DFT results

Q: What does HSE give for a sheet of OPb (on the lattice of SnO)?
A: The computed band gap is 4.10 eV.

Task: estimate the GGA-PBEsol result for CsCl-type RuSc (+1.5% biaxial strain in the (001) plane, other dimensions held).
Answer: density of states within about 0.2 eV of the Fermi level 0.966 states/eV per atom, mean Fermi velocity 4.964 10⁵ m/s, energy relative to the unstrained cell 7.687 meV/atom and mean in-plane stress, positive in tension 5.139 GPa

Q: What does DFT-LDA give for monoclinic GeO8Si3 [No. 5]?
A: The energy of formation is -2.71 eV/atom.

Task: estimate the optB86b-vdW result for tetragonal NbO6Pb2Sn [No. 123].
Answer: density of states within about 0.2 eV of the Fermi level 0.334 states/eV per atom

Task: estimate the r²SCAN result for cubic FeMn6Ni [No. 200] (remark: doubtful: the average over energy may be far from the value at the Fermi level itself, and can even change the other way).
Answer: density of states within about 0.2 eV of the Fermi level 1.282 states/eV per atom

Task: estimate the GGA-PBE result for orthorhombic Hf2MoSi8Zr [No. 21].
Answer: density 6.829 g/cm³, mean distance to the nearest neighbour 2.594 Å, lattice constant a 8.529 Å, lattice constant b 8.832 Å, lattice constant c 4.964 Å and mean distance from the Hf site to its 14 nearest neighbours 2.929 Å

Q: What does PET-OMat-S (machine-learned potential) give for trigonal Ge2Mg3N6Si [No. 159]?
A: The volume is 11.9 Å³/atom.

Task: estimate the GGA-PBEsol result for tetragonal Na3NbO8 [No. 121].
Answer: hole mass (harmonic mean over directions) 5.190 m_e

Q: What does GW (G₀W₀@PBEsol) give for zinc blende BeSe (-1% uniaxial strain along [110])?
A: The computed smallest direct gap is 5.699 eV.
As measured, unstrained BeSe (zincblende, F-43m) has a smallest direct gap of 5.5 eV (direct gap at zone centre).

Q: What does GGA-PBEsol give for tetragonal AgIn2N [No. 123]?
A: The energy of formation is 0.72 eV/atom.

Task: estimate the GGA-PBE result for monoclinic GeO8Si2Zr [No. 5].
Answer: mean electron mass 0.67 m_e

Task: estimate the GGA-PBE result for Cu2NiAg [F-43m].
Answer: density of states within about 0.2 eV of the Fermi level 0.468 states/eV per atom and mean Fermi velocity 5.705 10⁵ m/s